DFT results

crystal; space group; system; observed; functional; mean electron effective mass [electron masses]
SiC; P63mc; -0.8% biaxial strain in the (0001) plane; unstrained SiC (α, wurtzite, P63mc): electron mass 0.6 m_e; GFN1-xTB (tight binding); 0.58
GaBN2; R3m; -; -; PBEsol; 0.43